{"formula": "Ni4MnCu3", "sg": "No. 139", "case": "+0.5% biaxial strain in the (001) plane", "xc": "DFT-PBE", "volume [Å³/atom]": 11.6}
{"formula": "Cu2ZnTiS4", "sg": "No. 121", "xc": "vdW-DF-cx", "volume [Å³/atom]": 18.7}